DFT results

compound, symmetry, functional, electron effective mass [m_e]
AlV3O9, C2/c, r²SCAN, 5.70
C13H11ClN2O2, "P-1, no. 2", r²SCAN+rVV10, 25.00
NaS2Sc, "R-3m, no. 166", r²SCAN, 0.75
CaMnSe3Sr, "Cmcm, no. 63", r²SCAN+rVV10, 0.64
C12H13NO8, P-1, r²SCAN+rVV10, 6.20
HKNa2O2, "I4mm, no. 107", r²SCAN, 0.42
alpha-Cs2MoO4, -, r²SCAN, 6.80
BaCrF5, "C2/c, no. 15", r²SCAN+U, 2.10